Computed values

1. reduced-density amorphous InGaZnO4 (ρ = 5.24 g cm⁻³), Zn atom (with a share of the trapped electrons; neighbours O at 1.91 and 1.97 Å; nearest metal In at 2.63 Å; 1.79 Å from the defect) at an O vacancy (charge 0; the missing O was bonded to 1 In and 3 Zn; nearest metals Zn at 1.8 Å, In at 1.9 Å, Zn at 2.3 Å and Zn at 2.7 Å): r2SCAN meta-GGA (remark: such values missed their lab check; a learned potential made the glass) QCC C_Q for Zn-67 40.7 MHz, electric-field-gradient (EFG) asymmetry η 0.39
2. Mg-W co-doped wurtzite GaN with 25% Mg and 8.33% W on the cation sites, stress-free, one quasi-random Ga32Mg12W4N48 cell, single domain: r2SCAN+rVV10 frozen-ion piezoelectric stress coefficient e33 -0.77 C/m2, ion-relaxation contribution to e33 1.80 C/m2, elastic stiffness coefficient C33, clamped-ion contribution 400 GPa
3. a free-standing (001) film of 6 cation layers cut from tetragonal (P42/nmc) HfO2, indexed on a 3.6 × 3.6 × 5.2 Å cell, 2×1 cell, bare: r2SCAN+rVV10 (remark: not checked against measurements; it may have no barrier to the lower form; only metastable; the k-mesh can miss a band edge) electron affinity E_vac − E_C (bulk E_C, avg. of both faces) 3.13 eV
4. a free-standing (001) film of 6 cation layers cut from polar orthorhombic (Pca21) HfO2, polar axis c, 1×2 cell, with 2 × (OH⁻ added on the positive face and H⁺ added on the negative face), doped with 1 Ti for Hf per 52 Å² cell, dopants in the middle layers: LDA on r2SCAN+rVV10 geometries (remark: not checked against measurements) dissolution energy of rutile TiO2 with displaced host cations forming monoclinic HfO2 0.232 eV per Ti
5. beta-Ga2O3 (space group C2/m), Si on Ga's site, in its lowest form at each charge: r2SCAN meta-GGA (remark: not checked against measurements) lowest principal value of the force dipole tensor at defect charge q = +1, Fermi level at the top of the valence band (positive when it dilates the crystal) -6.7 eV, middle eigenvalue of the elastic dipole tensor, charge state +1, E_F at the valence band maximum (positive for lattice expansion) -5.6 eV, maximum eigenvalue of the elastic dipole tensor P_ij for q = +1 and E_F = E_VBM (positive = expansive) -4.0 eV
6. amorphous Si3N4 with 4.3 NH2 and 4.3 NH per nm², reaction Co(CO)3(NO) → Co(CO)2(NO)* + CO, 1.16 nm² cell, gas at 10 Pa: transition-state theory on r2SCAN+rVV10 (remark: this method missed its lab check on sticking probabilities; its edge-sharing tetrahedra may be unusually reactive; one patch of a glass that a learned potential made; the adsorbed and transition states count from slightly different forms of the surface; the slab has a lower form) common logarithm of the net per-site reaction rate in s⁻¹ at 150 °C, competition from other reactions ignored -7.5, common logarithm of the net per-site reaction rate in s⁻¹ at 250 °C, competition from other reactions ignored -6.1, common logarithm of the net per-site reaction rate in s⁻¹ at 350 °C, competition from other reactions ignored -5.1, common logarithm of the net per-site reaction rate in s⁻¹ at 450 °C, competition from other reactions ignored -4.4
7. RuF5* → RuF4* + F* on Ru(0001): harmonic transition-state theory on rev-vdW-DF2 (remark: this method missed its lab check on barriers) log10 of the forward rate coefficient in s⁻¹ at 200 °C 10.3, log10 of the forward rate coefficient in s⁻¹ at 300 °C 10.8, log10 of the forward rate coefficient in s⁻¹ at 400 °C 11.2, lg(k_rev/s⁻¹) at 300 °C, site-normalised, unit coverages 6.7, log10 γ at 300 °C, γ = reaction probability per gas-surface collision 0.0
8. TiSi2 (space group Fddd), cleavage along the (001) plane, C54 structure, axes b < a < c, cut between atomic planes 2.13 Å apart, with Ti and Si outermost on both sides: r2SCAN meta-GGA normal traction T_n at rigid opening δ = 0.15 Å 20.3 GPa, normal traction T_n at rigid opening δ = 0.3 Å 31.3 GPa, normal traction T_n at rigid opening δ = 0.45 Å 35.4 GPa, normal traction T_n at rigid opening δ = 0.51 Å 35.7 GPa, normal traction T_n at rigid opening δ = 0.6 Å 35.0 GPa, normal traction T_n at rigid opening δ = 0.8 Å 29.1 GPa
9. α-cristobalite SiO2 (101) with silanol number α_OH = 4.9 nm⁻² (single silanols), O atom (in Cl3HfMgO; bonded to Hf and Mg) of the adsorbed product of the step Mg-O-H* + HfCl4 → Mg-O-HfCl3* + HCl (earlier: MgCp2 binds at O-H and loses Cp as CpH, then H2O replaces the grafted group's Cp with OH, releasing CpH), coverage 0.61 per nm²: HSE06 ΔSCF on r2SCAN+rVV10 geometries (remark: not checked against measurements; the product may have lower forms) O 1s chemical shift referenced to the oxygen atom bonded to 2 H in the free H2O molecule -3.99 eV
10. •N=Si2 center near the interface of Si3N4 on Si(001), 0.1 Å into the Si from interface 2, total charge +1, reaction: N-H → bare N + H in a nearby bond: HISS (remark: one path at one site in one model; the products have a lower arrangement; not checked against measurements) energy of the final state relative to the neutral passivated site alone and a hole at the valence edge of Si 2.61 eV
11. 4H-SiC, S_Si defect, on the quasi-cubic site of Si, net spin 1 μB at charge +1 and 0 μB at charge 0: DD-r2SCAN (remark: the same atoms are lower as another defect; such barriers missed their lab check, and real ones can be far lower) electron capture barrier from Marcus theory (initial charge state +1) 0.24 eV, classical barrier to hole trapping by the defect in charge state 0, from configuration-coordinate curves 2.34 eV, hole capture barrier from Marcus theory (initial charge state 0) 2.16 eV
12. freestanding (-101)-oriented monoclinic ZrO2 (P21/c) thin film with a thickness of 8 cation layers, at +3% biaxial strain, bare: r2SCAN+rVV10 (remark: not checked against measurements) E_surf (mean of both faces, relative to the equally strained crystal) 1.48 J m-2, energy relative to the unstrained bulk monoclinic (P21/c) phase 503.1 meV per cation, energy of the equally strained parent crystal relative to the unstrained bulk monoclinic (P21/c) phase 69.5 meV per cation, absolute electrostatic potential energy difference between the vacuum regions on either side of the slab 0.00 eV
13. second transition state in the aqueous oxidation of the Ge-S bond of GeH2(OH)-SGeH3 (a cluster model of GeS2) by Br2, 3 further explicit waters, etchant at 1 mol/L, multistep oxidation; at this point: Ge-O forms and Ge-S breaks: B3LYP-D4/C-PCM (remark: the vibrations don't confirm a saddle) Ge–S distance to the leaving group 2.333 Å, absolute value of the imaginary frequency 25 cm-1, length of the forming Ge–O bond 3.408 Å, angle θ between the incipient bond and the bond to the leaving group (LG) 168 deg
14. Mo(110), with half a layer of O in threefold hollows (2×1), recoil ejection of Mo from the surface, kick along the outward normal to the Mo atom, which has 10 Mo-Mo and 1 Mo-O bonds to the surface and lies 1.20 Å below the highest atom, 1.12 nm² cell at 0 K, one trajectory after a recoil of 9.246 eV: r2SCAN molecular dynamics restoring force on Mo at 13.78 fs 4.17 eV/Å, restoring force on Mo at 25.75 fs 2.47 eV/Å, restoring force on Mo at 41.68 fs 1.99 eV/Å, restoring force on Mo at 59.28 fs 1.82 eV/Å, restoring force on Mo at 77.28 fs 1.72 eV/Å, restoring force on Mo at 98.28 fs 2.23 eV/Å
15. H-elimination step cyclo[C(CH2CH3)CH2CH2CH2CH]* → cyclo[C(CH2CH3)CH2CH2CHCH]* + H* on a CoAl(110) slab with Al/Co termination: r2SCAN+rVV10//rev-vdW-DF2 (remark: not checked against measurements; the slab's lower magnetic state isn't used) reaction energy relative to isolated adsorbed species, without coadsorbate interactions -0.51 eV
16. [Cu(C6H5O)(H2O)5]⁺ in aqueous solution, octahedral, doublet, ligand bound by 1 phenolic O; ligand, in any protonation state: phenolate: ωB97M-V/SMD//B3LYP-D4 with 12 explicit outer waters total outer-water charge (IAO) 0.31 e
17. P42/nmc tetragonal Hf0.5Zr0.5O2:(La,F), La on 3.12% of cation sites, F on 1.56% of anion sites, stress-free, one quasi-random Zr16Hf15LaO63F cell: r2SCAN+rVV10 (remark: this method missed its lab check; functionals disagree widely) mean static dielectric constant at fixed strain 62.2, smallest principal static relative permittivity, strain-clamped 18.6, intermediate principal component of the static permittivity tensor (clamped) 79.9, highest principal static relative permittivity at constant strain 88.1
18. Si(100)-(2×1):H with one H per dimer atom, reaction Si-H* + HfI4 → Si-I* + HfHI3, 1.18 nm² cell, gas at 10 Pa: transition-state theory on HSE06-D3(BJ)//r2SCAN+rVV10 (remark: r2SCAN+rVV10 missed its lab check on sticking probabilities) Arrhenius activation energy E_a with the adsorbed state as initial state, T = 250 °C 0.86 eV, log10 of the first-order rate constant for reaction of the adsorbed species, in s⁻¹, at 250 °C 3.8, log10 of the reverse rate constant in s⁻¹ at 250 °C 7.4, log10 of the reactive sticking probability at 250 °C -7.5
19. second transition state in the aqueous cleavage of the Si-C bond of Si(OH)3-CH3 (a cluster model of a low-k organosilicate) by water (helped by NH3), 3 further explicit waters, etchant at 1 mol/L, associative path; at this point: Si-C breaks and H transfer: ωB97M-V/SMD//B3LYP-D4 bond order (Wiberg) of the Si–C linkage to the departing fragment 0.19, intrinsic atomic orbital (IAO) charge on the Si center 1.89 e, IAO charge on the leaving C -1.05 e
20. gas-phase reaction Zn(NCO)2 → Zn(NCO) + NCO: PBE0-D3(BJ) Zn-L bond length in the reactant (L = leaving ligand, bound through N) 1.768 Å, total bond order to the leaving ligand (Wiberg-Mayer analysis) 0.43, relaxed force constant of the bond that breaks 339 N/m, Σq_Bader over the atoms of the leaving ligand, reactant state -0.63 e, unrelaxed electronic dissociation energy 436 kJ/mol
21. SrHfO3 (perovskite, 8 f.u. cell, 1 Sc in place of Hf, 1 F in place of O), lowest arrangement found, stress-free, space group P1: r2SCAN+rVV10 (remark: not checked against measurements) theoretical E_gap 4.70 eV
22. corundum (Al2O3), Ir_i defect, net spin 1 μB at charge 0 and 0 μB at charge -1, in a metastable form at charge 0: HSE06 hybrid DFT (remark: one charge is never the lowest (negative U)) trap level E_t − E_v (0/-) 5.13 eV, trap depth E_c − E_t (0/-) 2.99 eV
23. an O vacancy in a stack of amorphous Al2O3 between Mo(110) electrodes, 2.5 Å from the electrode's outer plane at interface 2, at a site bonded to 2 Al + 1 Mo, 8.9×10¹³ per cm²: HSE06 hybrid DFT (remark: one site in one model) defect-induced gain in Bader electrons of the electrode 0.38
24. third intermediate in the aqueous cleavage of the Si-O bond of Si(OH)3-OGe(OH)3 (a cluster model of SiGe's oxide) by water, 3 further explicit waters, in pure water, associative path; at this point: adduct: ωB97M-V/SMD//B3LYP-D4 bond order (Wiberg) of the Si–O linkage to the departing fragment 0.36, intrinsic atomic orbital (IAO) charge on the Si center 1.88 e, IAO charge on the leaving O -0.80 e
25. surface decomposition of AlH3I* to AlH2I* + H* on the Al termination of Al3Ti(110): optB88-vdW//rev-vdW-DF2 (remark: this method puts whole depositions too far uphill) reaction energy relative to isolated adsorbed species, without coadsorbate interactions -0.10 eV
26. the gas-phase ion-pair formation e⁻ + WF2(OH) → WF2⁺ + OH⁻ + e⁻: B2GP-PLYP-D3(BJ)//ωB97X-D3(BJ) (remark: not checked against measurements; a ground state's spin is unsure) reaction threshold energy from thermochemistry at 0 K 11.15 eV
27. amorphous In-Ga-Zn oxide (In:Ga:Zn = 2:1:1), O atom (bonded to 2 In, 1 Ga and 1 Zn at 1.86 to 2.46 Å), defect-free, quenched sample 7: LAK on r2SCAN geometries (remark: such values missed their lab check; a learned potential made the glass) nuclear quadrupole coupling constant C_Q of ¹⁷O -4.35 MHz
28. O adlayer on the Si-terminated t-WSi2(112) surface, 1.24 nm² cell: RPBE//rev-vdW-DF2 (remark: not checked against measurements; the surface itself rearranges; at best metastable in rev-vdW-DF2; may be far too high, as forms that rebuild the surface were set aside) E_form per adsorbate (mean, 19.3 nm⁻², O2(g) reference) -2.68 eV
29. the gas-phase dissociative electron attachment e⁻ + GaH2(NH2) → GaH2 + NH2⁻: PBE0-D3(BJ)//ωB97X-D3(BJ) (remark: not checked against measurements) reaction threshold energy from thermochemistry at 0 K 3.31 eV
30. H–I bond cleavage in adsorbed HI on W(110), leaving H* and I*: rev-vdW-DF2 (remark: not checked against measurements) reaction energy relative to isolated adsorbed species, without coadsorbate interactions -2.40 eV